Calculated properties

We ran MACE-MPA-0 (machine-learned potential) on a Se-for-Si substitution (Se_Si) (site 1 of 2) in two-layer pseudowollastonite (calcium metasilicate) (1 in 6) and found that its substitution energy is 7.76 eV. When a neutral Ar interstitial in SrZnGa in Imm2 (24-atom cell, from the pure elements) is calculated with GGA-PBEsol, the defect formation energy is 3.63 eV. We ran HSE on a (101) slab of Sr6Sb3O2 (about 15 Å thick (on the ordered crystal's own axes)) and found that its calculated band gap is 0.00 eV. We ran r²SCAN on a (010)-oriented surface of Hg3S2Se in Cc, No. 9 (6.3 Å film) and found that its electron affinity is 4.59 eV. When an Au-for-Mg substitution (Au_Mg) (site 2 of 3) in Mg3MoO6 in R3, No. 146 (16.7% Au) is calculated with HSE12 (remark: doubtful), the calculated widest gap near the Fermi level is 1.803 eV. When the (100) surface of Ba8Ca in I4/mmm (19.1 Å film) is calculated with r²SCAN, the density of states within about 0.2 eV of the Fermi level is 1.734 states/eV per atom. When a (10-10) slab of Y3PSe2 (about 14 Å thick ({211} on the underlying cubic axes), with In for the outermost Y) is calculated with HISS, the calculated band gap is 0.00 eV. We ran GGA-PBEsol on a (001)-oriented surface of wolframite-type ferric vanadate (9.5 Å film) (remark: not the ground state) and found that its mean distance to the nearest neighbour is 1.773 Å, its distance between the film's outermost nuclei is 8.802 Å and its shortest distance between two atoms is 1.682 Å. When a Co-for-In substitution (Co_In) in rocksalt indium(III) arsenide (1 in 27) is calculated with PET-OMat-S (machine-learned potential), the substitution energy is -0.03 eV. We ran r²SCAN on CaCu4Si3 in P4/mmm, No. 123 and found that its lattice constant a is 4.010 Å and its lattice constant c is 7.532 Å. We ran r²SCAN on the (110) surface of Rh4Co5 in I4/mmm (10.8 Å film) and found that its calculated band gap is 0.00 eV. When a (100)-oriented surface of TaRhNiCu in I-4m2, No. 119 (5.7 Å film) is calculated with GGA-PBEsol, the work function is 4.66 eV. We ran HSE on ordered Rb0.6Li0.4I in Immm, No. 71 and found that its calculated band gap is 4.44 eV. When Ba2Pd6BAs in R-3m, No. 166 is calculated with r²SCAN, the density of states within about 0.4 eV of the Fermi level is 0.483 states/eV per atom. When a vanadium-for-Sn substitution in NiAs-type SnCu in P6_3/mmc, No. 194 (1 in 16) is calculated with AM05, the density of states within about 0.4 eV of the Fermi level is 0.408 states/eV per atom, the spin polarisation near the Fermi level is 16.59 %, the net spin moment of the cell is 3.061 μB and the largest spin moment on one atom is 2.630 μB. We ran GGA-PBEsol on the (010) surface of TiCo6Al5 in Cmmm (6.0 Å film) and found that its work function is 4.93 eV. When a (10-10)-oriented surface of MgFe2 in P6_3/mmc, No. 194 (12.4 Å film) is calculated with r2SCAN+rVV10, the surface energy is 1.63 J/m2. We ran HSE on a (100) slab of RuRh8 (about 8 Å thick ({110} on the underlying cubic axes), with Co for the outermost Rh) (remark: doubtful) and found that its work function is 4.21 eV. When a (001)-oriented surface of CrCuAl in P4/nmm, No. 129 (8.4 Å film) is calculated with HSE, the calculated band gap is 0.00 eV. When Au substituting for Rh (site 2 of 2) in RhSi2 in C2/m (1 in 12) is calculated with MS-PBEl (remark: doubtful: it includes the strain energy of another functional's geometry), the substitution energy is 1.70 eV. We ran DD-RSH-CAM on an Ir-for-W substitution (Ir_W) in α-tungsten(VI) oxide in P4/ncc, No. 130 (1 in 8) and found that its calculated widest gap near the Fermi level is 1.475 eV, its calculated gap between filled and empty levels is 1.475 eV, its net spin moment of the cell is 3 μB and its largest spin moment on one atom is 1.330 μB. Measurements on WO3 (P21/c) find a band gap of 2.7 eV (n-type). When Ti12Fe3Co in C2/m is calculated with GGA-PBEsol, the density of states within about 0.4 eV of the Fermi level is 1.098 states/eV per atom and the energy of mixing from Ti3Fe and Ti3Co in the Immm structure is 1.885 meV/atom. When a (100) slab of TaGa2Al (about 11 Å thick ({110} on the underlying tetragonal axes), with In for the outermost Al) is calculated with GGA-PBEsol, the work function is 4.31 eV. We ran DD-PBE0 on a neutral Se self-interstitial (Se_i) in Cd2Zn4S5Se in Cm, No. 8 (36-atom cell) and found that its calculated widest gap near the Fermi level is 2.321 eV and its calculated gap between filled and empty levels is 2.321 eV. We ran GGA-PBEsol on an Au-for-Cu substitution (Au_Cu) in copper(II) oxide in P4_2/mmc, No. 131 (1 in 16) and found that its density of states within about 0.4 eV of the Fermi level is 0.557 states/eV per atom. When a (110)-oriented surface of RhZnSn in F-43m, No. 216 (4.3 Å film) is calculated with HISS (remark: doubtful), the density of states within about 0.2 eV of the Fermi level is 0.264 states/eV per atom. When a (100)-oriented surface of CaCoMnGe2 in I-4m2, No. 119 (7.9 Å film) is calculated with GGA-PBEsol, the surface energy is 1.57 J/m2. When a neutral Zn-on-Sn antisite defect (Zn_Sn) in CdSnZn2O4 in Pm, No. 6 (32-atom cell, from the pure elements) is calculated with rVV10 (remark: doubtful: a label or description may not fit the structure that was computed), the defect formation energy is 0.68 eV. We ran LAK on ordered Ba0.5Sr0.5Ca2PSb in I4mm, No. 107 (remark: doubtful) and found that its hole mass (harmonic mean over directions) is 1.369 m_e. We ran r²SCAN on the (010) surface of Sc2VC2 in C2/c (9.7 Å film) and found that its surface energy is 2.21 J/m2. We ran GGA-PBEsol on In6GaAs2Sb5 in R3m and found that its shear modulus (Hill average) is 21.24 GPa, its Young's modulus (Hill average) is 55.19 GPa, its elastic constant C11 is 76.14 GPa, its elastic constant C12 is 32.33 GPa and its elastic constant C13 is 27.09 GPa. We ran MACE-MPA-0 (machine-learned potential) on TiNi3Al6 in Amm2, No. 38 and found that its energy of formation is -0.41 eV/atom.